First-principles data

4-atom In nanocluster on adsorbate-free beta-Si3N4(0001), adsorbed without reacting with the surface | rev-vdW-DF2 (remark: the same calculation in r2SCAN+rVV10 missed its lab check; the surface is metastable, as it has a lower form) | relative energy of the upright or heaped isomer with respect to the flat-lying isomer 0.76 eV
Pt_5/TiC(100) (clean surface), adsorbed without reacting with the surface | RPBE (remark: the same calculation in r2SCAN+rVV10 missed its lab check; a larger cell may hold a lower, longer shape) | relative energy of the upright or heaped isomer with respect to the flat-lying isomer -0.65 eV
cluster of 4 nickel atoms on the otherwise adsorbate-free (110) face of rutile TiO2, adsorbed without reacting with the surface | r2SCAN+rVV10 (remark: this method missed its lab check; depends on the slab's thickness) | relative energy of the upright or heaped isomer with respect to the flat-lying isomer -0.07 eV
Sb_2 supported on Si(100)(2×1)-H, two H per dimer (one on each dimer atom), adsorbed without reacting with the surface | rev-vdW-DF2 (remark: the same calculation in r2SCAN+rVV10 missed its lab check; rests on an intact structure that is metastable against reacting with the surface) | relative energy of the upright or heaped isomer with respect to the flat-lying isomer -0.01 eV
a 6-atom In cluster on bare GaAs(110), unreacted with the surface | r2SCAN+rVV10 (remark: this method missed its lab check; the flat form isn't level) | relative energy of the upright or heaped isomer with respect to the flat-lying isomer 0.59 eV